Calculated properties

DFT (r2SCAN) run on amorphous indium gallium oxide with an atomic In:Ga ratio of 2:1, O atom (bonded to 1 In and 2 Ga; 2.70 Å from the defect) at interstitial H (charge -1; as H on metal; nearest metals Ga at 1.5 Å, In at 2.5 Å, Ga at 2.6 Å, Ga at 3.1 Å and In at 3.4 Å) (remark: not checked against measurements; a learned potential made the glass; usually not the lowest form at this charge; includes a lasting rearrangement of the glass; without the cell's charged background, about 0.2 eV higher per unit of positive charge; with the core hole its sign may differ) finished: O 1s BE shift (initial state only) vs. mean O BE of the defect-free film = 0.13 eV, O 1s binding energy shift in the initial-state approximation, relative to the same atom without the defect = 0.00 eV
DFT-PBEsol run on Co [Fm3̄m], adsorbed atomic Cl on the (111) surface, fcc-site Cl* at the step with bonds to 2 Co(edge) and 1 Co(terrace), 1 Cl* per 7.3 Å of close-packed B step (triangular microfacet), unreconstructed vicinal (332), 11.3 Å terraces finished: local magnetic moment on Cl = 0.1 μ_B
r2SCAN+rVV10//rev-vdW-DF2 run on SiH₂Cl₂* dissociation to SiHCl₂* + H* over Si-precovered, Si-terminated NbSi₂(101̄2) (13.7 adatoms/nm²), slab cell with a surface area of 1.53 nm² (remark: the same calculation in rev-vdW-DF2 missed its lab check on clean surfaces' barriers; the surface itself rearranges; the layer has a lower arrangement that the search missed) finished: activation energy of the reverse reaction from the separately adsorbed products = 1.75 eV
r2SCAN on r2SCAN+rVV10 geometries run on MgSiO₃ (amorphous), reaction Mg-O + H2 → Mg-H + H-O of one molecule with one Mg-O bond, one typical site: 2.03 Å bond, attacked Mg with 5 O neighbors, leaving O with 1 Si and 2 Mg neighbors, angles to the bond 121° and 124° (remark: not checked against measurements; a learned potential made the glass; the search is unsure in glasses with a metal) finished: E(pre-reaction complex) − E(empty glass) − E(free molecule) = 0.42 eV
DFT-PBEsol run on hydroxylated wurtzite ZnO(0001) surface at a bridging OH coverage of 5.6 nm⁻², band of the O-H stretch of weakly hydrogen-bonded OH bonded to three Zn (one mode per cell) at the reacting site after the step O-H* + SiMe3(NMe2) → O-SiMe3* + HNMe2, 1.1 nm² per periodic cell (remark: the slab has an unscreened polarization field; the product may have lower forms) finished: mean bond distance of the stretching bonds = 0.973 Å
DD-PBE0 on HSE06 geometries run on tetragonal rutile SnO₂, indium-fluorine pair (In_Sn–F_O), charge +1, spin 1/2, about Cs symmetry, nucleus: F with 2 Sn at 2.16 to 2.17 Å and 1 In at 2.32 Å, part of the defect, 3.33 Å from the atom with the most spin finished: ¹⁹F isotropic hyperfine interaction A_iso = -3.54 MHz, ¹⁹F dipolar hyperfine coupling T (A∥ = A_iso + 2T) = 1.15 MHz, Voronoi atomic spin population ρ = -0.001 electrons
r2SCAN+rVV10 run on Mg3CdTe4 [P-43m], Ta on Mg's site, an ordered alloy (remark: the spin is unsure) finished: unpaired electron number in the q = +3 state = 0.0, unpaired electron number in the q = +2 state = 1, unpaired electron number in the q = +1 state = 2, unpaired electron number in the q = 0 state = 3, unpaired electron number in the q = -1 state = 2, local magnetic moment on the Ta atom in charge state +2, within its PAW sphere = 0.71 μ_B
ωB97X-D3(BJ) run on protolytic elimination of HI from Ta(OH)₃I₂ + H₂O to form Ta(OH)₄I in the gas phase finished: first reactant's reacting Ta–I bond length = 2.64 Å, Mayer bond order of the reacting Ta-I bond in the first reactant = 1.11, q(Ta) (Hirshfeld, reactant 1) = 0.68 e, separation between the H and O atoms of the second reactant's reacting bond = 0.96 Å, second-reactant Mayer bond order for the H–O bond that undergoes reaction = 1.00
HSE06 at r2SCAN's lattice run on 4H-SiC, scandium-carbon pair (Sc_Si–C_Si), 4H host, C1-symmetric defect of net charge -1 finished: average distance between the defect C atom and 2 neighboring C atoms (96-site supercell, single k-point) = 1.616 Å
rev-vdW-DF2 run on Ru_Al antisite 4.2 Å below the Al/Ru-terminated RuAl(110) surface (remark: this method missed its lab check on pure metals; magnetic, but relaxed without spin) finished: substitution energy of Ru for Al relative to bulk Ru and bulk Al = 2.17 eV
r2SCAN+rVV10 run on Rh_6 cluster on the hydroxylated (1̄11) surface of monoclinic HfO₂ with 2.3 nm⁻² terminal OH and 2.3 nm⁻² bridging OH, lowest total energy among the structures sampled, no cluster-surface reaction (remark: this method missed its lab check; may include a change of the surface itself) finished: average adatom–adatom binding energy per atom of the cluster, isolated-adatom reference (positive = attractive) = 0.88 eV, dissociation energy for loss of one atom as an isolated adatom = 1.45 eV
r2SCAN ΔSCF on r2SCAN+rVV10 geometries run on (101)-oriented α-cristobalite SiO₂ with a single-silanol surface concentration of 4.9 × 10¹⁴ cm⁻², O atom (in a molecule with no bond to the surface; bonded to C; one of 2 alike) of intact adsorbed RuCpEt(CO)2, surface coverage 0.61 nm⁻² (remark: its lab check passed, but had no case like this) finished: E_B(O 1s) (adsorbate-free surface E_vac = 0, calibrated to one experimental line) = 539.07 eV, binding energy offset of the oxygen 1s photoemission peak from the substrate's own peak = 1.10 eV, initial-state O 1s chemical shift referenced to the substrate signal = 1.75 eV, core-hole screening contribution to the O 1s BE shift relative to the substrate signal = -0.65 eV
HSE06-D3(BJ) on r2SCAN+rVV10 geometries run on bilayer of SnSSe (S-Sn-Se from the bottom) on ZrSe₂ in AbC BaC stacking, site order bottom to top, uppercase = anion, coherently strained layers (remark: not checked against measurements; sensitive to the layer spacing, which this method didn't relax) finished: stacking energy with respect to AbC AcB = 14.64 meV per unit cell
PBEsol ΔSCF on r2SCAN geometries run on monoclinic Ga₂O₃, sulfur-magnesium pair (S_O–Mg_Ga), charge +1, on the Ga site with 6 O at 1.94 to 2.07 Å and the O site with 3 Ga at 1.84 to 1.94 Å, atom: S with 1 O at 1.70 Å, 2 Ga at 2.24 to 2.38 Å and 1 Mg at 2.68 Å, part of the defect (remark: such values missed their lab check, which had only other elements) finished: S 2p core-level binding energy shift relative to substitutional S on the O site in charge state 0 = 2.42 eV
r2SCAN with a full core hole run on amorphous Ga-Zn oxide (Ga:Zn = 1:2), O atom (neighbours Zn at 1.92 Å (which has 3 O), Zn at 1.98 Å (4 O), Zn at 1.99 Å (4 O), Zn at 2.04 Å (4 O)), defect-free, quenched sample 7, 1 eV broadening, energy scale calibrated to ZnO's measured peak (remark: such values missed their lab check; a learned potential made the glass) finished: O K-edge absorption onset at a cross section of 0.25 Mb = 532.33 eV, normalized first moment of the O K-edge XAS spectrum over 528–548 eV = 538.87 eV, O K-edge XANES peak energy (peak 1 of 3) = 534.5 eV, hν at the 2nd of 3 O K-edge absorption maxima = 538.5 eV, O K-edge XAS peak energy E_peak (3rd of 3) = 542.2 eV
DFT (r2SCAN) run on a-InGaZnO (In:Ga:Zn = 1:3:2), In atom (neighbours O at 2.09, 2.12, 2.14 and 2.22 Å; H at 1.79 Å; nearest metal Zn at 3.03 Å; 1.79 Å from the defect) at an O vacancy with one H 2.5 Å away (charge -1; as H on metal; the missing O was bonded to 2 In, 1 Ga and 1 Zn; the metals nearest to the vacant site are In at 1.8 Å, In at 1.9 Å, Ga at 2.3 Å, Zn at 2.5 Å and Zn at 3.7 Å) (remark: such values missed their lab check, which had only other elements; a learned potential made the glass; metals trap two of the electrons, and in HSE06 such forms are almost never as stable as charge +1) finished: C_Q (e²qQ/h) of ¹¹⁵In = -104 MHz, electric field gradient asymmetry parameter = 0.64